First-principles data

A Pb atom occupying an In lattice site (PbIn) (site 3 of 4) in AgIn4Bi (space group Pm) (25% Pb) was studied in HISS, where its DOS within ~0.4 eV of E_F equals 0.376 states/eV per atom. Within DFT-r2SCAN, a Mn atom occupying a Fe lattice site (MnFe) in La2FeIn8 (space group P4/mmm) (1 in 4) (remark: not the ground state) is found to have a DOS within ~0.4 eV of E_F of 0.495 states/eV per atom, a spin polarisation near the Fermi level of -13.27 %, a net magnetic moment of the simulation cell (spin only) of 10.93 μ_B and a maximum site-projected spin moment of 3.946 μ_B. Within DFT-r2SCAN, Bi substituting for Mn in Mn2V3O8 (space group C2/m) (1 in 4) is found to have a DOS within ~0.4 eV of E_F of 0.266 states/eV per atom, a spin polarisation near the Fermi level of 99.62 %, a net magnetic moment of the simulation cell (spin only) of 22 μ_B and a maximum site-projected spin moment of 4.295 μ_B. VNbO4 (space group P2/c) was studied in DFT-PBEsol, where its DOS within ~0.4 eV of E_F equals 0.478 states/eV per atom, its spin polarisation near the Fermi level equals 94.70 % and its maximum site-projected spin moment equals 1.436 μ_B. The neutral Al vacancy (VAl) in TiAuAl2 (space group P4/mmm) (32-atom cell) was studied in HSE03, where its DOS within ~0.4 eV of E_F equals 0.438 states/eV per atom. Within DFT-HSE06, the neutral N vacancy (VN) (next to 3 Mo and 3 W) in Ta2W2MoN5 (space group P-6m2) (40-atom cell) is found to have a DOS within ~0.4 eV of E_F of 0.254 states/eV per atom. Within r²SCAN+SOC, a Pb atom occupying a Bi lattice site (PbBi) in Sc4BiS2 (space group P21/m) (1 in 4) is found to have a DOS within ~0.4 eV of E_F of 0.575 states/eV per atom. Within HSE03+SOC, Nb substituting for Sc (site 1 of 3) in Sc3Zr (space group C2/m) (1 in 24) is found to have a DOS within ~0.4 eV of E_F of 1.260 states/eV per atom. Al substituting for Zn in Cu9Zn2Ge (space group P4/mmm) (1 in 8) was studied in DFT-HSE06, where its DOS within ~0.4 eV of E_F equals 0.215 states/eV per atom. Ag substituting for Rh in Rh2NiSn (space group Fm-3m) (1 in 16) was studied in DFT-PBEsol, where its DOS within ~0.4 eV of E_F equals 1.253 states/eV per atom, its net magnetic moment of the simulation cell (spin only) equals 5.788 μ_B and its maximum site-projected spin moment equals 0.510 μ_B. Within AM05+U, Sr4RuFeO8 (space group Cmmm) is found to have a DOS within ~0.4 eV of E_F of 0.249 states/eV per atom, a spin polarisation near the Fermi level of 73.92 % and a maximum site-projected spin moment of 4.227 μ_B. Within DFT-PBEsol, HfTi3Zr8N4 (space group C2/m) is found to have a DOS within ~0.4 eV of E_F of 0.698 states/eV per atom and an energy of mixing ΔE_mix (reference states: HfZr2N and TiZr2N, both in space group Immm) of 7.752 meV atom⁻¹. Within DFT-r2SCAN, a neutral Ta vacancy (site 2 of 3) in Ta3TiVC5 (space group R3m) (40-atom cell) (remark: doubtful: the cells may differ in a second way, such as a distortion that only some of them made, so their differences needn't come from the stated change) is found to have a DOS within ~0.4 eV of E_F of 0.311 states/eV per atom. Zr3Ti3Ge2P (space group P-62m) was studied in DFT-HSE06, where its DOS within ~0.4 eV of E_F equals 0.288 states/eV per atom. Within DFT-r2SCAN, Sc2Ti2Sn2O (space group I4/mmm) is found to have a DOS within ~0.4 eV of E_F of 0.839 states/eV per atom. Within r²SCAN+D3(BJ), Hf2PSeS (space group P1) is found to have a DOS within ~0.4 eV of E_F of 0.272 states/eV per atom and an energy of mixing ΔE_mix (reference states: Hf2PSe2 and Hf2PS2, both in space group R-3m) of 0.722 meV atom⁻¹.